Relaxed structures from a DFT study of Re (P63/mmc); in tension along [0001]

They can include metastable forms, forms that only their symmetry keeps from distorting, and reference structures, such as a clean host or a free molecule. Many lattices were held, and may come from another functional.

The crystal (Re), relaxed in r2SCAN with its tensile strain held at 1% and its other strains free:
{"group": "P6_3/mmc", "cell": {"a": 2.75, "c": 4.506}, "sites": [["Re", "2c", "1/3", "2/3", 0.25]]}

The crystal (Re), relaxed in r2SCAN with its tensile strain held at 2.5% and its other strains free:
{"group": "P6_3/mmc", "cell": {"a": 2.741, "c": 4.573}, "sites": [["Re", "2c", "1/3", "2/3", 0.25]]}

The crystal (Re), relaxed in r2SCAN with its tensile strain held at 5% and its other strains free:
{"group": "P6_3/mmc", "cell": {"a": 2.729, "c": 4.685}, "sites": [["Re", "2c", "1/3", "2/3", 0.25]]}

The crystal (Re), relaxed in r2SCAN with its tensile strain held at 7.5% and its other strains free:
{"group": "P6_3/mmc", "cell": {"a": 2.717, "c": 4.796}, "sites": [["Re", "2c", "1/3", "2/3", 0.25]]}

The crystal (Re), relaxed in r2SCAN with its tensile strain held at 10% and its other strains free:
{"group": "P6_3/mmc", "cell": {"a": 2.707, "c": 4.908}, "sites": [["Re", "2c", "1/3", "2/3", 0.25]]}

The crystal (Re), relaxed in r2SCAN with its tensile strain held at 12.5% and its other strains free:
{"group": "P6_3/mmc", "cell": {"a": 2.695, "c": 5.019}, "sites": [["Re", "2c", "1/3", "2/3", 0.25]]}

The crystal (Re), relaxed in r2SCAN with its tensile strain held at 15% and its other strains free:
{"group": "P6_3/mmc", "cell": {"a": 2.686, "c": 5.131}, "sites": [["Re", "2c", "1/3", "2/3", 0.25]]}

The crystal (Re), relaxed in r2SCAN with its tensile strain held at 17.5% and its other strains free:
{"group": "P6_3/mmc", "cell": {"a": 2.677, "c": 5.242}, "sites": [["Re", "2c", "1/3", "2/3", 0.25]]}

The crystal (Re), relaxed in r2SCAN with its tensile strain held at 22.5% and its other strains free:
{"group": "P6_3/mmc", "cell": {"a": 2.66, "c": 5.466}, "sites": [["Re", "2c", "1/3", "2/3", 0.25]]}

The crystal (Re), relaxed in r2SCAN with its tensile strain held at 25% and its other strains free:
{"group": "P6_3/mmc", "cell": {"a": 2.651, "c": 5.577}, "sites": [["Re", "2c", "1/3", "2/3", 0.25]]}

The crystal (Re), relaxed in r2SCAN with its tensile strain held at 20% and its other strains free:
{"group": "P6_3/mmc", "cell": {"a": 2.669, "c": 5.354}, "sites": [["Re", "2c", "1/3", "2/3", 0.25]]}

The crystal (Re), relaxed in PBEsol with its tensile strain held at 1% and its other strains free:
{"group": "P6_3/mmc", "cell": {"a": 2.75, "c": 4.497}, "sites": [["Re", "2c", "1/3", "2/3", 0.25]]}

The crystal (Re), relaxed in PBEsol with its tensile strain held at 2.5% and its other strains free:
{"group": "P6_3/mmc", "cell": {"a": 2.741, "c": 4.564}, "sites": [["Re", "2c", "1/3", "2/3", 0.25]]}

The crystal (Re), relaxed in PBEsol with its tensile strain held at 5% and its other strains free:
{"group": "P6_3/mmc", "cell": {"a": 2.728, "c": 4.675}, "sites": [["Re", "2c", "1/3", "2/3", 0.25]]}

The crystal (Re), relaxed in PBEsol with its tensile strain held at 7.5% and its other strains free:
{"group": "P6_3/mmc", "cell": {"a": 2.717, "c": 4.787}, "sites": [["Re", "2c", "1/3", "2/3", 0.25]]}

The crystal (Re), relaxed in PBEsol with its tensile strain held at 10% and its other strains free:
{"group": "P6_3/mmc", "cell": {"a": 2.707, "c": 4.898}, "sites": [["Re", "2c", "1/3", "2/3", 0.25]]}

The crystal (Re), relaxed in PBEsol with its tensile strain held at 12.5% and its other strains free:
{"group": "P6_3/mmc", "cell": {"a": 2.695, "c": 5.009}, "sites": [["Re", "2c", "1/3", "2/3", 0.25]]}

The crystal (Re), relaxed in PBEsol with its tensile strain held at 15% and its other strains free:
{"group": "P6_3/mmc", "cell": {"a": 2.685, "c": 5.121}, "sites": [["Re", "2c", "1/3", "2/3", 0.25]]}

The crystal (Re), relaxed in PBEsol with its tensile strain held at 17.5% and its other strains free:
{"group": "P6_3/mmc", "cell": {"a": 2.676, "c": 5.232}, "sites": [["Re", "2c", "1/3", "2/3", 0.25]]}

The crystal (Re), relaxed in PBEsol with its tensile strain held at 22.5% and its other strains free:
{"group": "P6_3/mmc", "cell": {"a": 2.661, "c": 5.455}, "sites": [["Re", "2c", "1/3", "2/3", 0.25]]}

The crystal (Re), relaxed in PBEsol with its tensile strain held at 25% and its other strains free:
{"group": "P6_3/mmc", "cell": {"a": 2.651, "c": 5.566}, "sites": [["Re", "2c", "1/3", "2/3", 0.25]]}

The crystal (Re), relaxed in PBEsol with its tensile strain held at 20% and its other strains free:
{"group": "P6_3/mmc", "cell": {"a": 2.669, "c": 5.343}, "sites": [["Re", "2c", "1/3", "2/3", 0.25]]}

The crystal (Re), relaxed in RPBE with its tensile strain held at 1% and its other strains free:
{"group": "P6_3/mmc", "cell": {"a": 2.776, "c": 4.544}, "sites": [["Re", "2c", "1/3", "2/3", 0.25]]}

The crystal (Re), relaxed in RPBE with its tensile strain held at 2.5% and its other strains free:
{"group": "P6_3/mmc", "cell": {"a": 2.768, "c": 4.612}, "sites": [["Re", "2c", "1/3", "2/3", 0.25]]}

The crystal (Re), relaxed in RPBE with its tensile strain held at 5% and its other strains free:
{"group": "P6_3/mmc", "cell": {"a": 2.755, "c": 4.724}, "sites": [["Re", "2c", "1/3", "2/3", 0.25]]}

The crystal (Re), relaxed in RPBE with its tensile strain held at 7.5% and its other strains free:
{"group": "P6_3/mmc", "cell": {"a": 2.744, "c": 4.837}, "sites": [["Re", "2c", "1/3", "2/3", 0.25]]}

The crystal (Re), relaxed in RPBE with its tensile strain held at 10% and its other strains free:
{"group": "P6_3/mmc", "cell": {"a": 2.733, "c": 4.949}, "sites": [["Re", "2c", "1/3", "2/3", 0.25]]}

The crystal (Re), relaxed in RPBE with its tensile strain held at 12.5% and its other strains free:
{"group": "P6_3/mmc", "cell": {"a": 2.722, "c": 5.062}, "sites": [["Re", "2c", "1/3", "2/3", 0.25]]}

The crystal (Re), relaxed in RPBE with its tensile strain held at 15% and its other strains free:
{"group": "P6_3/mmc", "cell": {"a": 2.712, "c": 5.174}, "sites": [["Re", "2c", "1/3", "2/3", 0.25]]}

The crystal (Re), relaxed in RPBE with its tensile strain held at 17.5% and its other strains free:
{"group": "P6_3/mmc", "cell": {"a": 2.703, "c": 5.287}, "sites": [["Re", "2c", "1/3", "2/3", 0.25]]}

The crystal (Re), relaxed in RPBE with its tensile strain held at 22.5% and its other strains free:
{"group": "P6_3/mmc", "cell": {"a": 2.687, "c": 5.512}, "sites": [["Re", "2c", "1/3", "2/3", 0.25]]}

The crystal (Re), relaxed in RPBE with its tensile strain held at 25% and its other strains free:
{"group": "P6_3/mmc", "cell": {"a": 2.677, "c": 5.624}, "sites": [["Re", "2c", "1/3", "2/3", 0.25]]}

The crystal (Re), relaxed in RPBE with its tensile strain held at 20% and its other strains free:
{"group": "P6_3/mmc", "cell": {"a": 2.695, "c": 5.399}, "sites": [["Re", "2c", "1/3", "2/3", 0.25]]}
